Simulation summary

| compound | symmetry | system | functional | remark | ΔEf [eV] |
|---|---|---|---|---|---|
| Bi2S3Sb2Te3 | C2/m | neutral S-site vacancy (6-fold site), 30-atom simulation cell, with respect to the elemental phases | DFT (r2SCAN) | doubtful: it includes the strain energy of another functional's geometry | 2.11 |
| Ag3S8Ti3 | R-3m | neutral Xe interstitial, 28-atom simulation cell, with respect to the elemental phases | DFT (PBEsol) | - | 2.77 |
| InNa2S4Tl | P2/m | neutral Na-site vacancy (site 2 of 2), 32-atom simulation cell, with respect to the elemental phases | DFT (LDA) | doubtful: it includes the strain energy of another functional's geometry | 3.27 |
| Hf4N6TiZr | P3 | neutral Hf-site vacancy (site 1 of 2), 36-atom simulation cell, with respect to the elemental phases | DFT (r2SCAN) | - | 3.52 |